Computed values

Q: What does r²SCAN-D4/SMD//B3LYP-D4 with no outer waters give for the aqueous conversion of [Ru(C3H3O4)(H2O)4]⁺ (octahedral, singlet, ligand bound by 2 carboxyl O, protonated at carboxyl O) to [Ru(C3H3O4)(H2O)5]⁺ (octahedral, singlet, ligand bound by 1 carboxyl O, protonated at carboxyl O) (balanced by liquid water; ligand, in any protonation state: malonate) (remark: not checked against measurements)?
A: The standard Gibbs energy change (ΔG°, 25 °C) is 7.4 kJ/mol.

Task: estimate the ωB97M-V/SMD//B3LYP-D4 with 12 explicit outer waters and a learned potential's vibrations result for the aqueous conversion of [Y(C6H4O2)(OH)(H2O)5] (dodecahedral, singlet, ligand bound by 2 phenolic O) to [Y(C6H4O2)(OH)(H2O)4] (pentagonal bipyramidal, singlet, ligand bound by 2 phenolic O) (balanced by liquid water; ligand, in any protonation state: catecholate) (remark: not checked against measurements; unsure by about 10 kJ/mol).
Answer: standard Gibbs energy change (ΔG°, 25 °C) 6.0 kJ/mol

Task: estimate the ωB97M-V/SMD//B3LYP-D4 with no outer waters result for the aqueous conversion of [VO(C6H4O2)(H2O)3] (distorted octahedral, doublet, ligand bound by 2 phenolic O) to [VO(C6H4O2)(H2O)2] (square pyramidal, doublet, ligand bound by 2 phenolic O) (balanced by liquid water; ligand, in any protonation state: catecholate) (remark: not checked against measurements).
Answer: standard Gibbs energy change (ΔG°, 25 °C) -4.2 kJ/mol